With transition-state theory on r2SCAN+rVV10, we obtain for the reaction O-SiH2I* + N2O → O-SiHI(OH)* + N2 (oxidant's insertion; following O-H* + SiH2I2 → O-SiH2I* + HI; the grafted Si is bonded to one O of the surface) on α-cristobalite SiO2(101) with 4.9 single silanols per nm² (1.63 nm² cell) (remark: not checked against measurements) a base-10 logarithm of the forward reaction rate constant (s⁻¹) from the adsorbed complex at 300 °C of -3.3 and a base-10 logarithm of the forward reaction rate constant (s⁻¹) from the adsorbed complex at 400 °C of -1.0.